Calculated properties

[PET-OMAD-S (machine-learned potential)] Ti2Pt2PbSi (No. 115): elastic constant C44 = 70.57 GPa, Poisson's ratio (Hill average) = 0.322, longitudinal speed of sound in a polycrystal = 4.604 km/s, transverse speed of sound in a polycrystal = 2.359 km/s, elastic Debye temperature = 297.6 K
[PET-OMat-S (machine-learned potential)] IrPtNi2Ge2 (No. 99): elastic constant C44 = 49.68 GPa, Poisson's ratio (Hill average) = 0.371, longitudinal speed of sound in a polycrystal = 4.575 km/s, transverse speed of sound in a polycrystal = 2.070 km/s, elastic Debye temperature = 290.7 K